Computed values

r2SCAN molecular dynamics predicts that one impact of a neutral 15 eV He atom on adsorbate-free W(100) (0° off-normal, 0 K slab, initial line of flight 0.93 Å from W in the top layer and 1.44 Å from W at z = 1.5 Å, depth z positive into the slab from the outermost host atom) (remark: one trajectory, not a mean) has a ΔE_pot(t = 101.9 fs) of 1.23 eV.
r2SCAN molecular dynamics predicts that the recoil ejection of SiH2 from the surface of (100)-oriented Si (2×1 reconstruction, starting termination of one H per dimer atom, subsequent HCl uptake of 1.7 nm⁻²) (6.457 eV of recoil energy imparted along the outward normal to the entire SiH2 moiety, attached via 2 Si–Si bonds with its Si lying 1.82 Å beneath the topmost atom, 1.18 nm² simulation cell, 0 K, single run) has a ΔE_pot(t = 206.84 fs) of 5.47 eV and a ΔE_pot(t = 284.62 fs) of 5.38 eV.
r2SCAN molecular dynamics gives one impact of a neutral 25 eV Ar atom on amorphous SiO2 with 1.4 free OH groups per nm² (normal incidence, impact parameters 0.34 Å to O (0.6 Å deep) and 1.46 Å to Si (1.2 Å deep), slab at 0 K, depth measured from the topmost host atom, positive inward) (remark: the total energy wasn't well conserved; one trajectory, not a mean; a learned potential made the glass) a ΔE_pot(t = 370.4 fs) of 6.71 eV.